The recoil ejection of Br from the surface of β-Si3N4(0001) with 6.0 NH2 and 6.0 NH per nm², then modified (NH2 replaced by Br: 0.7 per nm²) (Br atom 0.28 Å below the topmost atom, with 1 Br-Si bond to the surface, recoil along the outward surface normal, 1.50 nm² cell, 0 K) was studied in r2SCAN molecular dynamics (remark: not checked against measurements; it probably comes clear as an ion, and the cost of making it neutral is counted), where its minimum recoil energy for ejection equals 5.81 eV and its recoil threshold in units of the frozen-atom removal energy equals 1.33.
the reactant complex of the gas-phase abstraction Ru(cod)(CO)3 + O → Ru(cyclo[CH2CH2CHCHCH2CHCHCH])(CO)3 + OH (triplet; cod: 1,5-cyclooctadiene) was studied in ωB97M-V//ωB97X-D3(BJ) (remark: not checked against measurements), where its 298 K enthalpy referenced to the isolated reactants equals -113.5 kJ mol⁻¹.
Within PBEsol on HSE06 geometries, an Al–S defect pair (Al_Hf–S_O) in monoclinic hafnium oxide (charge 0, spin 1/2, on the O site with 3 Hf at a mean 2.08 Å, about C1 symmetry, nucleus: Hf with 7 O at 2.04 to 2.27 Å, 3.53 Å from the atom with the most spin) (remark: this charge is never the stable one; the isotropic part lacks core polarization) is found to have an isotropic hyperfine coupling constant of ¹⁷⁷Hf of -7.60 MHz and a ¹⁷⁷Hf anisotropic hyperfine parameter b (A∥ = a + 2b) of 0.44 MHz.
Within optB88-vdW on rev-vdW-DF2 geometries, an ordered monolayer of the amine C4H11N (R-NH2 → RNH2*, R = butyl) on bare Ir(111) (4.49 molecules per nm², 2 per cell) (remark: this kind of calculation missed its lab check; such changes were mostly too negative; noisy by about 0.05 eV) is found to have a ΔWF upon coating of -3.35 eV.
Within r2SCAN+rVV10, the reaction AlMe3 → AlMe2* + Me* (dissociative adsorption) on bare monoclinic WO3(001) (1.08 nm² cell) is found to have a zero-point energy correction to the transition-state energy relative to the separated reactants of 0.09 eV and a difference in zero-point energy between the product and the separated reactants (product minus reactants) of 0.11 eV.
Within DD-PBE0, F on O's site in amorphous Ga-Zn oxide (Ga:Zn = 1:2) (mean over sites) (remark: a learned potential made the glass; not checked against measurements) is found to have a Fermi level, counted upwards from the conduction band minimum, at which the ion takes two electrons and parts into a neutral O vacancy and a distant ion (charge +1) of -0.26 eV.
Within r2SCAN+rVV10//rev-vdW-DF2, Al(N,N'-diisopropylacetamidinate)Cl2* → AlCl2* + N,N'-diisopropylacetamidinate* on Al-terminated NiAl(100) (iPr-amd: N,N'-diisopropylacetamidinate) (remark: the same calculation in rev-vdW-DF2 missed its lab check; the barrier may be far too high, as the path may not begin at the reactant's lowest pose) is found to have an E_a from the adsorbed reactant of 0.67 eV and an energy of the activated complex relative to the reactant in the gas phase of -2.19 eV.
A vacancy of C next to interstitial H in C (Fd-3m) (net spin 0 μB at charge +1 and 1 μB at charge 0) was studied in DD-r2SCAN (remark: may be a broken-symmetry spin state; such barriers missed their lab check, and real ones can be far lower), where its classical hole-capture energy barrier from the crossing of the configuration-coordinate curves, initial charge 0 equals 1.20 eV and its Marcus-theory energy barrier to hole capture, initial charge 0 equals 0.19 eV.